Computed values

Compound  Space group  System  Theory  Defect formation energy [eV]
titanium mononitride  -  neutral nitrogen monovacancy, supercell size: 32 atoms, chemical potential limit: Ti-rich  PBEsol  -0.99
PtNi2Cu2Al5  P3m1  neutral aluminum monovacancy (next to 6 Al, 1 Cu and 4 Ni), 30-atom simulation cell, with respect to the elemental phases  LDA  2.72